First-principles data

| compound | symmetry | system | functional | remark | result |
|---|---|---|---|---|---|
| single Sb adatom at an A step (with a square microfacet) of Au(111) | - | - | transition-state theory on RPBE with r2SCAN+rVV10's prefactor | the same calculation in r2SCAN+rVV10 missed its lab check on barriers | hopping rate per path for step descent at 25 °C 54000 s⁻¹; hopping rate per path for step descent at 100 °C 1.8e+06 s⁻¹; hopping rate per path for step descent at 250 °C 1e+08 s⁻¹; hopping rate per path for step descent at 400 °C 9.6e+08 s⁻¹ |
| Al₂MgO₄ spinel | Fd3̄m, No. 227 | Y_Mg center, under the most favourable growth conditions for the dopant, Δμ_Y = -1.83 eV and Δμ_Mg = -0.74 eV relative to the elemental phases | r2SCAN with HSE06 band edges + a polaron self-interaction correction | not checked against measurements | charge-state 0 formation energy (E_F at the VB maximum) 3.84 eV |
| 4H-SiC | - | (Si_C + Oᵢ) complex, at a hexagonal (h) C lattice site, total spin moment 0 μB in the +2 charge state and 1 μB in the +1 charge state, a metastable rather than ground state in the +1 charge state | DD-r2SCAN | one charge is never the lowest (negative U) | (+/2+) CTL above the VBM 1.76 eV; (+/2+) CTL below the CBM 1.75 eV |
| N₂H₄ on Ru(0001) precovered with C5HF6O2 (hfac) at 1.3 per nm² | - | 1.59 nm² cell, hfac: hexafluoroacetylacetonate | RPBE//rev-vdW-DF2 | the same calculation in rev-vdW-DF2 missed its lab check on clean surfaces; the clean surface's cell may differ in width | ΔΔE_ads vs. clean surface (positive = weaker binding) -0.58 eV |
| ionization equilibrium [Ba(C₃H₃O₄)(H₂O)₈]⁺ ⇌ H⁺ + [Ba(C₃H₂O₄)(H₂O)₈] in aqueous media | - | ligand, in any protonation state: malonate | r2SCAN-D4/SMD//B3LYP-D4 with no outer waters and a literature proton hydration energy | the same calculation in ωB97M-V/SMD missed its lab check; the method's mean absolute error on like measurements is 4.0 log units | pKa (25 °C) 8.0 |
| adsorbate-free Ti(0001) | - | C atom (in C6H5CoO; bonded to H, 2 C and Co, and to Ti of the surface) of the adsorbed product of the step CoCp(CO)2 → Co(C5H5)(CO)* + CO*, coverage 0.84 × 10¹⁴ cm⁻² | RPBE ΔSCF on r2SCAN+rVV10 geometries | its lab check passed, but had no case like this; the product may have lower forms | C 1s core-level binding energy (CLBE, Fermi-level reference, aligned to one measured peak) 284.84 eV |
| anatase-based superlattice with TiO₂ and GeO₂ layers parallel to the (100) plane | - | 2 and 1 cation planes in turn, stress-free, space group Imma, the ideal anatase cell's axes | PBEsol | the same calculation in r2SCAN+rVV10 missed its lab check | soft-mode frequency (E ∥ a) 180 cm-1; polar soft-mode frequency ω_SM along b 273 cm-1; ω_soft (E ∥ c) 144 cm-1; ratio of the soft-mode dielectric strength to the ionic permittivity along a 0.26; soft-mode fraction of the ionic dielectric constant along b 0.67; soft-mode fraction of the ionic dielectric tensor component ε_ion,cc 0.14 |
| baddeleyite (ZrO₂) | - | (Ge_Zr + La_Zr) complex, charge state -1 | r2SCAN | such values missed their lab check | initial-state O 1s core-level shift (CLS, binding-energy scale) from pristine bulk for one atom in the shell 3.2 Å from the defect center, higher in value of the shell's 2 site classes -0.24 eV; initial-state O 1s core-level binding energy shift relative to the pristine crystal for an atom 3.3 Å from the defect center -0.45 eV; initial-state O 1s BE shift vs. pristine bulk (one atom at 3.4 Å from the defect center, lower-valued of 2 distinct environments there) -0.91 eV; initial-state O 1s core-level shift (CLS, binding-energy scale) from pristine bulk for one atom in the shell 3.4 Å from the defect center, higher in value of the shell's 2 site classes 0.05 eV; initial-state O 1s core-level binding energy shift relative to the pristine crystal for an atom 3.8 Å from the defect center 0.13 eV; initial-state O 1s core-level binding energy shift relative to the pristine crystal for an atom 4.0 Å from the defect center -0.38 eV |
| the reaction CH3C(CH3)O* + O* → CH3C(CH2)O* + OH* on W(110) | - | - | r2SCAN+rVV10//rev-vdW-DF2 | not checked against measurements | surface reaction energy ΔE, each adsorbate in its own cell 0.53 eV |
| monoclinic HfO₂ | P2₁/c, No. 14 | (In_Hf + Lu_Hf) complex, charge -1, spin 1/2, about C1 symmetry, nucleus: Lu with 7 O at 2.15 to 2.30 Å, part of the defect, 2.23 Å from the atom with the most spin | HSE06 | this charge is never the stable one; the isotropic part lacks core polarization | ¹⁷⁵Lu isotropic hyperfine coupling constant A_iso -33.7 MHz; anisotropic ¹⁷⁵Lu hyperfine constant b (A∥ = a + 2b) 1.33 MHz |
| amorphous oxide of Ga and Zn in the atomic ratio 1:1 | - | O atom (bonded to 1 Ga and 2 Zn; 3.24 Å from the defect) at an O vacancy (charge +2; the missing O was bonded to 2 Ga and 1 Zn; nearest metals Ga at 2.0 Å, Ga at 2.1 Å, Zn at 2.1 Å, Ga at 2.2 Å and Ga at 3.2 Å) | HSE06 on r2SCAN geometries | such values missed their lab check; a learned potential made the glass; includes a lasting rearrangement of the glass | oxygen-17 quadrupolar coupling C_Q 6.01 MHz |
| reaction TiCpCl3* → Ti(cyclo[CCHCHCHCH])Cl3* + H* on Al-terminated γ-TiAl(110) precovered with 7.3 Cl per nm² | - | 1.37 nm² of surface per periodic cell | harmonic transition-state theory on rev-vdW-DF2 | this method missed its lab check on clean surfaces' barriers; the surface itself rearranges; counts from the reactant's rearranged layer; the top may be too high, as its layer is in a higher form than the reactant's; the search may have missed a lower arrangement of the layer; may include a further rebuilding of the surface; the layer is metastable; any barrier to entering the layer is left out; may be too fast, as any rise to the separated fragments isn't counted | log10 γ (reaction probability per gas-phase collision with the surface, no blocking by the layer, 300 °C) -6.0 |
| c-C(CH₃)CH₂CH₂CH₂CH₂/Ir(100) | - | - | rev-vdW-DF2 | this method missed its lab check | energy of formation from CH₄(g) and H₂(g) 3.55 eV |
| Si dangling bond back-bonded to two N and one O near the Si₄O₅N₂/Si(001) interface | - | 4.1 Å into the amorphous Si4O5N2 from interface 1, total charge 0, reaction: Si-H + HCl → Si-Cl + H2 | HISS | one path at one site in one model; not checked against measurements | E(initial) w.r.t. isolated passivated site (q = 0) + gas-phase HCl 0.59 eV; saddle-point energy measured from the neutral passivated site and a gas-phase HCl molecule at infinite separation 1.38 eV; final-state energy minus the summed energies of the separate neutral passivated site and gas-phase HCl molecule 0.70 eV; E(separated products) − E(separated reactants) 0.54 eV |
| amorphous In-Ga-Zn oxide (In:Ga:Zn = 10:1:1) | - | O atom (bonded to 3 In and 1 Zn; 2.80 Å from the defect) at an O vacancy holding one H (charge -1; as H on metal; the missing O was bonded to 4 In; nearest metals In at 2.0 Å, In at 2.5 Å, In at 2.5 Å, Ga at 2.7 Å and In at 3.2 Å) | LAK on r2SCAN geometries | such values missed their lab check; a learned potential made the glass; it may ionize in a larger cell; metals trap two of the electrons, and in HSE06 such forms are almost never as stable as charge +1; includes a lasting rearrangement of the glass | oxygen-17 quadrupolar coupling C_Q -2.77 MHz |
| gaseous PbBr | - | name: lead monobromide | binary-encounter-Bethe (BEB) theory on G0W0 levels//ωB97X-D3(BJ) | not checked against measurements; too low, as an outer core shell is left out | electron-impact total ionization cross section (TICS) at 8 eV 0.324 Å²; electron-impact total ionization cross section (TICS) at 10 eV 0.891 Å²; electron-impact total ionization cross section (TICS) at 12 eV 2.17 Å²; electron-impact total ionization cross section (TICS) at 15 eV 4.08 Å²; electron-impact total ionization cross section (TICS) at 20 eV 6.45 Å²; electron-impact total ionization cross section (TICS) at 30 eV 8.90 Å² |
| aqueous conversion of [Co(C8H4O4)(H2O)5] (octahedral, quartet, ligand bound by 1 carboxyl O) to [Co(C8H4O4)(H2O)4] (octahedral, quartet, ligand bound by 2 carboxyl O) | - | balanced by liquid water; ligand, in any protonation state: phthalate | r2SCAN-D4/SMD//B3LYP-D4 with no outer waters | not checked against measurements | change in standard Gibbs free energy at 25 °C 10.0 kJ/mol |
| V_O with 2 added H near the a-La₂O₃/a-SiO₂ interface | - | in the amorphous SiO₂, 6.0 Å away from interface 1 | HSE06 | one site in one model; the passivant doesn't stay bonded at the defect; the defect moves or rebonds away from this site; its rebonding leaves an atom further out short of a bond | total spin moment in charge state +3 1 Bohr magnetons; largest atomic Hirshfeld spin population, on Si, charge state +3 0.65 Bohr magnetons |
| subsurface S interstitial at the Rh(211) stepped surface | - | S coverage of 1.4 atoms/nm², most favorable site 2.15 to 4.3 Å beneath the surface | BEEF-vdW on rescaled rev-vdW-DF2 geometries | the same calculation in rev-vdW-DF2 missed its lab check on pure metals; metastable, as a structure with a displaced host atom lies lower | S absorption energy relative to H₂S(g) − H₂(g) (negative if exothermic) 1.87 eV; ΔE vs. S(ads) 4.17 eV |
| dissociation SiH₃CH₃* → CH₃* + SiH₃* on the Si-terminated RhSi(011) surface (MnP structure, axis setting b < a < c) precovered with 12.6 Si atoms per nm² | - | 1.58 nm² of surface per periodic cell | harmonic transition-state theory on rev-vdW-DF2 | this method missed its lab check on clean surfaces' barriers; the search may have missed a lower arrangement of the layer | log10 of the forward rate coefficient in s⁻¹ at 200 °C -5.1; log10 of the forward rate coefficient in s⁻¹ at 300 °C -2.3; log10 of the forward rate coefficient in s⁻¹ at 400 °C -0.3; log10 k_b (s⁻¹ per site, unit coverages) at 300 °C -8.9; log10 of the reactive sticking coefficient at 300 °C -14.3 |
| SiH₂(CH₃)₂ + H₂ → SiH₃CH₃ + CH₄ (gas-phase protonolysis) | - | - | ωB97M-V//ωB97X-D3(BJ) | this method missed its lab check on activation energies | enthalpy barrier at 298 K with respect to the free reactants on the singlet potential energy surface 299.5 kJ/mol |
| ring-opening step cyclo[C(CH)CHCHCHCH]* → CHCHCHCHCCH* on Hf/N-terminated HfN(100) | - | - | rev-vdW-DF2 | - | breaking C–C bond length in the transition state 2.25 Å; magnitude of the imaginary vibrational wavenumber at the saddle point, slab kept rigid 248 cm-1; Bader charge on the adsorbate in the transition state (net) -1.84 e; ZPE(TS) − ZPE(reactant state) -0.13 eV |
| amorphous 1:3:6 indium-gallium-zinc oxide | - | Zn atom (bonded to 5 O; 2.51 Å from the defect) at two interstitial H from a split H2 (charge 0; as one H on metal and a hydroxyl; the metals nearest to either H are Zn at 1.7 Å, Zn at 1.8 Å, Ga at 2.3 Å, Zn at 2.5 Å and In at 2.7 Å) | r2SCAN | such values missed their lab check; a learned potential made the glass; the sign means little, as η is near 1 | nuclear quadrupole coupling constant C_Q of ⁶⁷Zn -8.7 MHz; EFG tensor asymmetry 0.98 |
| polar orthorhombic (Pca21) HfO2 with In on 6.25% of the cation sites and compensating vacancies on 1.56% of the O sites | - | (111) film at -2% biaxial strain, one quasi-random Hf30In2O63 cell, uniform polarization reversal with the polar and spacer layers swapping roles | LDA | not checked against measurements | switching barrier E_b 50.1 meV per formula unit; ΔE between final and initial polarization states, E_final − E_initial, with dopants kept on their original sites 15.1 meV per formula unit; c-axis spontaneous polarization, half the polarization change on switching 55.5 μC cm⁻² |